Calculated properties

LAK on r2SCAN geometries predicts that an O atom (bonded to 2 In, 1 Ga and 1 Zn; 3.86 Å from the defect) at interstitial H (charge -1; as a hydroxyl; nearest metals Zn at 2.4 Å, Zn at 2.5 Å, In at 2.6 Å, Zn at 3.0 Å and Ga at 3.4 Å) in InGaZnO$_4$ in the amorphous phase (remark: such values missed their lab check; a learned potential made the glass; metals trap two of the electrons, and in HSE06 such forms are almost never as stable as charge +1) has a ¹⁷O quadrupole coupling constant (C_Q) of -1.92 MHz.